At the HSE06 level, an As dangling bond (backed by one As, one Ga and one In) near the interface of Al2O3 on As-terminated In0.5Ga0.5As(001) (1.3 Å into the In0.5Ga0.5As from interface 2, the lower As-terminated (001) face of In0.5Ga0.5As against Al2O3) (remark: one site in one model; a metastable level; the defect moves or rebonds away from this site; this method failed its lab check on Si and SiC) shows a Fermi level position above the In₀.₅Ga₀.₅As VBM where the stable charge state changes between +1 and 0 of 0.00 eV.